Computed values

When a rhodium interstitial in silicon (Si) (charge +1, spin 1, about Td symmetry, nucleus: Si with 4 Si at 2.36 Å, 6.08 Å from the atom with the most spin, mean of 24 alike) is calculated with PBEsol on HSE06 geometries (remark: not a gapped ground state in this method; the isotropic part lacks core polarization), the isotropic ²⁹Si hyperfine coupling a is -0.57 MHz and the axial ²⁹Si hyperfine coupling b (A∥ = a + 2b) is -0.40 MHz.
When the complex formed by an aluminum-on-silicon substitution and a fluorine interstitial in 4H-silicon carbide (4H polytype, charge -1, spin 1/2, on the hexagonal site of Si, about C1 symmetry, nucleus: Si with 4 C at 1.83 to 1.89 Å, 1.83 Å from the atom with the most spin, mean of 2 alike) is calculated with HSE06 (remark: this charge is never the stable one; the isotropic part lacks core polarization), the isotropic ²⁹Si hyperfine coupling a is 29.3 MHz and the axial ²⁹Si hyperfine coupling b (A∥ = a + 2b) is -1.22 MHz.